First-principles data

At the r²SCAN level, v_Sc-N_i in cubic ScAl2 [Fd-3m] (in a hole beside the vacant site) shows a relaxation volume (192-site supercell) of 9.1 Å³, a distance from the defect atom to the nearest Al atom of 1.87 Å and a distance from the N defect atom to the center of the vacant site of 3.19 Å.
At the HSEsol level, O_N-B_Si in orthorhombic Si2N2O [Cmc21] (lowest-energy structure taken separately for each charge) (remark: not checked against measurements) shows a relaxation volume (charge 0) of -6.7 Å³, a slope of the formation energy with tensile biaxial strain in the (001) plane (charge 0) of 78 meV/% and a slope of the formation energy with tensile strain under uniaxial stress along [100] (charge 0) of 41 meV/%.